- orthorhombic Y$_2$CsBr$_7$ [Cmmm]: PBEsol (remark: doubtful) directionally averaged hole effective mass (harmonic mean) 0.775 m0
- orthorhombic V$_2$MgO$_5$ [Cmcm], at 9 GPa: r²SCAN m$_e$* 2.46 m0
- trigonal Al$_5$InPSb$_5$ [P3m1]: r²SCAN heat of formation -0.3 eV atom⁻¹
- beta-TeO$_3$: SG4 polycrystalline shear modulus in the Voigt-Reuss-Hill approximation 101.3 GPa, Young's modulus (Voigt–Reuss–Hill average) 225.5 GPa, elastic stiffness constant C$_{11}$ 199.9 GPa, elastic stiffness constant C$_{12}$ -19.96 GPa, elastic stiffness constant C$_{13}$ 80.80 GPa, elastic stiffness constant C$_{33}$ 259.4 GPa